DFT results

Task: estimate the r2SCAN+rVV10 result for Li2PtBr6 (P-31m).
Answer: average partial charge on lithium by Bader partitioning 0.90 e, average partial charge on platinum by Bader partitioning 0.67 e and average partial charge on bromine by Bader partitioning -0.41 e

Task: estimate the r²SCAN result for NiSi2 (Fm-3m).
Answer: g(EF) 0.27 per eV per atom